(011) Nd3 O1 Zn1 surface [Cmcm, #63]; r²SCAN+rVV10; vacuum work function 3.07 eV
As3 Ga4 Sb1 [P-43m, #215]; r²SCAN+rVV10; mass density 5.42 g/cc; energy above the lowest-energy combination of other phases 29 meV per atom; cohesive energy of the solid 3.37 eV atom⁻¹
Cd1 Sb4 Sn2 Zn1 [I-4, #82], Alᵢ defect; the study of a defect (r²SCAN+rVV10, against HSE06's band edges); formation energy of the defect with the Fermi level at mid-gap, under growth conditions that favour it 2.11 eV; interstitial E_f at E_F = E_g/2 (elemental chemical potential) 1.69 eV
Mo1 Pa2 [I4/mmm, #139]; r2SCAN meta-GGA; volume per atom 21.1 Å^3/atom
Ga8 N7 O16 P1 Zn16 [Pm, #6], gap: own, wavelength: 589, thickness: 500; r²SCAN with independent particles and B3LYP's gap, where absorption reaches 1 per μm (remark: by direct transitions alone, 0.10 eV above the indirect gap); optical absorption edge taken at α = 1 μm⁻¹ 2.49 eV
(001) Al2 Cu2 Se3 Te1 surface [C2, #5]; r2SCAN meta-GGA; surface energy 0.42 J/m^2
Al2 Si1 Te1 [I-42d, #122]; r2SCAN meta-GGA; calculated minimum direct band gap 1.29 eV
Cu7 Nb6 [R-3m, #166]; r2SCAN meta-GGA; shear modulus 78 GPa; Young's modulus 205 GPa
(210) B2 Ti3 surface [P4/mbm, #127]; GGA-PBEsol; surface energy 3.02 J/m^2
(010) Ca16 O32 Si7 V1 surface [P1, #1]; r2SCAN meta-GGA; surface energy 0.96 J/m^2
Ba1 Li2 Mg1 O8 P2 [P-3, #147]; the study of doping limits (r²SCAN, against HSE06's band edges); upper limit of the Fermi level under n-type doping, measured down from the CBM 3.01 eV; E_pin(p-type) − E_VBM 1.64 eV
potassium dititanate [C2/m, #12]; r2SCAN meta-GGA; mass density 3.01 g/cc; energy above the lowest-energy combination of other phases 0 meV per atom; cohesive energy of the solid 5.72 eV atom⁻¹
Sb1 Sc3 Te3 [I4₁32, #214]; r2SCAN meta-GGA; shear modulus 31 GPa; Young's modulus 75 GPa
Bi2 Pt3 S2 [I2₁3, #199], neutral V_S defect, S-rich; r2SCAN meta-GGA; formation enthalpy 1.75 eV
Pt3Sb2 [Ibam], (010) surface; r2SCAN meta-GGA; surface energy 0.69 J/m^2
(100) rock-salt hafnium nitride surface; RPBE; RPBE molecular adsorption energy of CO -0.87 eV
wolframite-type MgWO4 [P2/c]; py-sc-fermi, on r²SCAN's energies with HSE06's band edges; electron chemical potential at 700 K measured from the top of the valence band 1.94 eV; log10 valence-band hole density (cm⁻³, T = 700 K) 7.3
Ge2 H1 N3 [Cmc2₁, #36]; HSE06 hybrid DFT; calculated minimum direct band gap 4.75 eV
Bi1 S3 Sc1 [R3c, #161]; r2SCAN meta-GGA; r2SCAN electronic dielectric constant 9.36
(110) Ag5 Al4 surface [Cmcm, #63]; r2SCAN meta-GGA; vacuum work function 4.33 eV
VSe2I2 [C2/m]; r²SCAN+rVV10; compression modulus 20 GPa
potassium tetraperoxotantalate [I-42m, #121]; r²SCAN+rVV10; net magnetization 0.00 μB per atom
Ga1 La2 N3 [C2/c, #15]; HSE06 hybrid DFT; calculated bandgap energy 2.62 eV
Al1 Fe1 Hf1 [Amm2, #38]; r2SCAN meta-GGA; mass density 9.28 g/cc; energy above the lowest-energy combination of other phases 9 meV per atom; cohesive energy of the solid 5.30 eV atom⁻¹; electronic density of states at the Fermi level N(E_F) 0.56 per eV per atom
Sb2 Sn1 Te4 [R-3m, #166]; r²SCAN+rVV10; mass density 6.32 g/cc; energy above the lowest-energy combination of other phases 0 meV per atom; cohesive energy of the solid 2.87 eV atom⁻¹ [measured: density 6.493 g/cm³ (trigonal, calculated from lattice parameters)]
(211) dihafnium silicide surface [I4/mcm, #140]; r2SCAN meta-GGA; vacuum work function 4.16 eV
Hf4 In1 N1 [P2/m, #10]; r2SCAN meta-GGA; shear modulus 64 GPa; Young's modulus 167 GPa
Be1 Cd3 Se4 [P-43m, #215]; HSE06+D3; calculated minimum direct band gap 2.22 eV; calculated band gap including spin-orbit coupling 2.09 eV; mass density 5.65 g/cc; energy above the lowest-energy combination of other phases 40 meV per atom
Ac4 Pt3 Te1 [P6₃/mmc, #194]; r²SCAN+rVV10; net magnetization 0.00 μB per atom
CuTe7Se8O32 [P1]; r2SCAN meta-GGA (remark: the magnetic order is undecided); net magnetization 0.02 μB per atom
O7 Si2 Sn2 [P-1, #2]; r2SCAN meta-GGA; net magnetization 0.00 μB per atom
(100) half-Heusler ScPdSb surface [F-43m, #216]; r2SCAN meta-GGA; vacuum work function 3.67 eV